DFT results

Compound & Case & Theory & Remark & Electron affinity [eV] \\
\hline
Sn3MgO4 & sheet & PBEsol & doubtful & 2.8 \\
GeBi2Te4 & sheet, +1% biaxial strain in its plane & optB88-vdW & doubtful & 4.7 \\
ordered In$_{0.5}$Ga$_{0.5}$S & 2D slab, uniaxial ΔL/L$_0$ = -1.5% along the in-plane direction orthogonal to a shortest lattice vector & PBE+D3(BJ) & doubtful & 4.1 \\
HfSn$_2$SSe$_5$ & 2D slab, uniaxial Δa/a$_0$ = +0.5%, with a the shortest lattice vector & PBE & doubtful & 5.6 \\
GeS & sheet, +0.5% biaxial strain in its plane & PBEsol+D3(BJ) & doubtful: it relaxed to a cell whose proportions differ from the given one's by over 8% & 3.4 \\
InScS$_3$ & 2D slab & HSEsol & doubtful & 4.4 \\
ordered CdS$_{0.5}$Se$_{0.5}$ & 2D slab & r2SCAN & - & 4.3 \\
BiAsSe$_2$Te & 2D slab, under an in-plane biaxial strain of -1% & PBE & doubtful & 4.8 \\
W2MoS5Se & sheet & HSE06@PBE & doubtful & 3.7 \\
Sb$_2$Se$_3$ & 2D slab & PBE & - & 4.5 \\
ordered In$_{0.5}$Ga$_{0.5}$Se$_{0.5}$Te$_{0.5}$ & 2D slab, under an in-plane biaxial strain of +1.2% & SCAN & doubtful & 4.5 \\
Hf$_3$SSe$_5$ & 2D slab & LDA & - & 5.3 \\
SnGeBi4Te8 & sheet & revTPSS & - & 4.3 \\
ScSbSeTe$_2$ & 2D slab & PBEsol & doubtful & 3.5 \\
GaSe & sheet, on the lattice of GaTe & PBEsol & - & 5.4 \\
ordered In$_{0.5}$Ga$_{0.5}$Se & 2D slab, lattice parameters set to InGaS$_2$ values & r2SCAN & doubtful & 3.6 \\
Sc4S3Se3 & sheet & vdW-DF2 & - & 5.0 \\
PbTe & sheet & r2SCAN & - & 3.2 \\
ordered WS$_{1.5}$Se$_{0.5}$ & 2D slab, ε$_{xx}$ = +1.5%, other strain components zero, x ∥ shortest lattice vector & LDA & doubtful & 3.9 \\
Sn2S3Se & sheet, +6% uniaxial strain along a shortest lattice vector & LDA & - & 5.8 \\
GeBiSbTe4 & freestanding sheet & RPBE & doubtful & 4.9 \\
NiCl$_2$ & 2D slab & TPSS & - & 5.3 \\
In4TeS3 & sheet, +3% biaxial strain in its plane & PBE & doubtful & 4.0 \\
SnSSe & 2D slab, under an in-plane biaxial strain of +1.2% & PBEsol & doubtful & 5.2 \\